Calculated properties

Crystal, Method, Calculated widest band gap in the vicinity of the Fermi level [eV], Calculated highest occupied to lowest unoccupied eigenvalue gap [eV]
triclinic CaGe2O5, evGW0@r²SCAN, 5.495, 5.495